According to r2SCAN, magnesium tetraboride (space group Pnma) has an average linear TEC at T = 100 K of 1.8 ppm/°C, an average linear TEC at T = 200 K of 3.9 ppm/°C, an average linear TEC at T = 300 K of 5.7 ppm/°C, an average linear TEC at T = 400 K of 7.0 ppm/°C, an average linear TEC at T = 500 K of 7.8 ppm/°C and an average linear TEC at T = 700 K of 8.8 ppm/°C.
According to r2SCAN, LaYO2(O2) (space group Cm) has an average linear TEC at T = 1000 K of 10.9 ppm/°C.
According to r2SCAN+U, LuNiO3 (space group P21/c) has an average linear TEC at T = 100 K of 3.3 ppm/°C, an average linear TEC at T = 200 K of 6.6 ppm/°C, an average linear TEC at T = 300 K of 8.4 ppm/°C, an average linear TEC at T = 400 K of 9.3 ppm/°C, an average linear TEC at T = 500 K of 9.8 ppm/°C and an average linear TEC at T = 700 K of 10.2 ppm/°C.
At the r2SCAN level, CaGe2O5 (space group Pbam) shows an average linear TEC at T = 100 K of 2.3 ppm/°C, an average linear TEC at T = 200 K of 5.3 ppm/°C, an average linear TEC at T = 300 K of 7.1 ppm/°C, an average linear TEC at T = 400 K of 8.0 ppm/°C, an average linear TEC at T = 500 K of 8.5 ppm/°C and an average linear TEC at T = 700 K of 9.0 ppm/°C.
According to r2SCAN, Ti7TaC8 (space group Fm-3m) has an average linear TEC at T = 1000 K of 7.9 ppm/°C and an average linear TEC at T = 1300 K of 8.1 ppm/°C.
According to r2SCAN, Ca3Al3SbSi2O14 (space group P321) has an average linear TEC at T = 1000 K of 9.4 ppm/°C and an average linear TEC at T = 1300 K of 9.6 ppm/°C.
At the r2SCAN level, Cu4SiP8 (space group I41/a) shows an average linear TEC at T = 1000 K of 13.3 ppm/°C.
At the r2SCAN level, Mn2Co21B6 (space group Fm-3m) shows an average linear TEC at T = 1000 K of 14.0 ppm/°C and an average linear TEC at T = 1300 K of 14.0 ppm/°C.
At the r2SCAN level, manganese tetraboride (space group Pnnm) shows an average linear TEC at T = 200 K of 3.0 ppm/°C, an average linear TEC at T = 300 K of 5.0 ppm/°C, an average linear TEC at T = 400 K of 6.3 ppm/°C, an average linear TEC at T = 500 K of 7.1 ppm/°C, an average linear TEC at T = 700 K of 7.9 ppm/°C and an average linear TEC at T = 1000 K of 8.4 ppm/°C.
At the r2SCAN level, Ba2P2TeO9 (space group P-1) shows an average linear TEC at T = 100 K of 7.9 ppm/°C, an average linear TEC at T = 200 K of 10.9 ppm/°C, an average linear TEC at T = 300 K of 12.0 ppm/°C, an average linear TEC at T = 400 K of 12.6 ppm/°C, an average linear TEC at T = 500 K of 13.0 ppm/°C and an average linear TEC at T = 700 K of 13.3 ppm/°C.
According to r2SCAN, 2H-copper scandium oxide (space group P63/mmc) has an average linear TEC at T = 1000 K of 5.8 ppm/°C and an average linear TEC at T = 1300 K of 5.9 ppm/°C.
At the r2SCAN level, CuAlTeSe (space group Cc) shows an average linear TEC at T = 1300 K of 10.7 ppm/°C.